- BaSrRhH5 in #44, uniaxial [100] strain of +1.2%: MS2 volume 15.0 Å³ per atom
- InAlSbAs in #156: DFT (PBEsol) volume 28.6 Å³ per atom